Formula	Case	Theory	Remark	Shift of the top interface's electron barrier from the unmodified interface's [eV]
a shorted capacitor of polar (Pca21) Hf0.5Zr0.5O2 (001) between Ti-ended TiN(111) electrodes	8 cation planes thick, ordered alloy, rock-salt TiN strained to fit the film, abrupt single-domain model, polarization counted from cubic fluorite, with Ta in place of the metal of the electrode's first plane at its top interface, polarized toward the top interface	LDA on r2SCAN+rVV10 geometries	not checked against measurements; the reference film became distorted at an interface	0.77
short-circuited Pt(111)/wurtzite Al0.67Sc0.33N(0001)/Pt(111) capacitor	8 cation planes, zigzag-chain ordering, coherently strained fcc Pt, abrupt single-domain, Al-substituted first electrode plane at the top interface, P away from the top interface	TASK on r2SCAN+rVV10 geometries	not checked against measurements; an electrode reconstructed	0.30
a shorted capacitor of polar (Pca21) Hf0.5Zr0.5O2 (001) between Mo(110) electrodes	8 cation planes thick, ordered alloy, bcc Mo strained to fit the film, abrupt single-domain model, polarization counted from cubic fluorite, with Pt in place of the metal of the electrode's first plane at its top interface, polarized away from the top interface	TASK on r2SCAN+rVV10 geometries	not checked against measurements; an electrode reconstructed	0.70